DFT results

Within B2GP-PLYP-D3(BJ)//ωB97X-D3(BJ), the gas-phase dissociative ionization e⁻ + ZrPhCl3 → ZrCl3 + Ph⁺ + 2 e⁻ (remark: not checked against measurements) is found to have a thermodynamic energy threshold E_thr at 0 K of 11.76 eV.

Within CCSD(T)//ωB97X-D3(BJ), the dissociative (e,2e) reaction of gas-phase CaO leading to O⁺ and atomic Ca (remark: not checked against measurements) is found to have a thermodynamic energy threshold E_thr at 0 K of 17.44 eV.